Calculated properties

Task: estimate the r2SCAN+rVV10 result for tetragonal trizinc diantimonide (space group P4₂/nmc).
Answer: magnetic moment per atom 0.00 μ_B/atom

Q: What does r2SCAN+U give for MgV4O10 (space group P-1) (remark: the magnetic order is undecided)?
A: The magnetic moment per atom is 0.13 μ_B/atom.

Task: estimate the DFT-r2SCAN result for triclinic Ag₈IrV₇F₄₈ (space group P-1) (remark: the magnetic order is undecided).
Answer: magnetic moment per atom 0.03 μ_B/atom

Q: What does DFT-r2SCAN give for Ca2Mg7 (space group R-3m)?
A: The magnetic moment per atom is 0.00 μ_B/atom.

Task: estimate the r2SCAN+rVV10 result for hexagonal Sc₄BiS₂ (space group P6₃/mmc).
Answer: magnetic moment per atom 0.00 μ_B/atom

Q: What does DFT-r2SCAN give for Sr2Au3Bi (space group Imm2)?
A: The magnetic moment per atom is 0.00 μ_B/atom.

Task: estimate the DFT-r2SCAN result for tetragonal BaLaTi₂O₆ (space group P4/mmm) (remark: the magnetic order is undecided).
Answer: magnetic moment per atom 0.02 μ_B/atom

Task: estimate the r2SCAN+rVV10 result for monoclinic VW₂O₈ (space group C2/m) (remark: the magnetic order is undecided).
Answer: magnetic moment per atom 0.09 μ_B/atom

Task: estimate the vdW-DF3-opt2 result for orthorhombic GaAsTe (space group Pnma).
Answer: magnetic moment per atom 0.00 μ_B/atom

Q: What does r2SCAN+rVV10 give for tetragonal Ag₂InGaSe₄ (space group I-4)?
A: The magnetic moment per atom is 0.00 μ_B/atom.

Task: estimate the DFT-r2SCAN result for tetragonal TaNi₃.
Answer: magnetic moment per atom 0.00 μ_B/atom

Q: What does DFT-r2SCAN give for triclinic Ca₈TaNb₇O₂₄(O₂)₄ (space group P1)?
A: The magnetic moment per atom is 0.00 μ_B/atom.

Q: What does r2SCAN+U give for monoclinic ZnNiP₂O₇ (space group P2₁/c)?
A: The magnetic moment per atom is 0.00 μ_B/atom.

Task: estimate the r2SCAN+rVV10 result for BaPtSi (space group P213).
Answer: magnetic moment per atom 0.00 μ_B/atom

Task: estimate the DFT-r2SCAN result for NaCl-type MgC.
Answer: magnetic moment per atom 0.00 μ_B/atom

Task: estimate the rev-vdW-DF2 result for trigonal LiHf₃S₆ (space group P-3m1).
Answer: magnetic moment per atom 0.00 μ_B/atom